compound  space group  case  method  result
hexagonal Sc3NiAl3Ge2 (10-10)  No. 189  no spin  r2SCAN  surface energy γ 1.25 J/m²
cubic MgSn2S4  No. 227  -  r2SCAN+rVV10  total magnetic moment per atom 0.00 μB per atom
monoclinic Rb3O  No. 12  -  optB86b-vdW  heat of formation -0.82 eV per atom
hexagonal Ta2PtC  No. 194  -  r2SCAN  G-modulus 80 GPa; Young's modulus of elasticity 218 GPa
CaYHf2N4  Imma  (110) surface  r2SCAN  workfunction 1.66 eV
orthorhombic BaPbS3  No. 62  -  r2SCAN  V/N 26.1 A^3/atom
cubic ScIn6Se2S6  No. 225  -  r2SCAN  D_calc 5.12 g/cm^3; E_coh per atom 3.57 eV per atom; density of states at the Fermi level 0.374 per eV per atom
rhombohedral Cu3AuO2  No. 166  temperature: 300  derived from AMSET without the carriers' screening of phonons (r2SCAN's bands fitted to HSE06's, with spin-orbit coupling), and from the phonons' Boltzmann equation (r2SCAN+U)  n-type zT_max at 900 K with κ_lat extrapolated from 300 K 0.94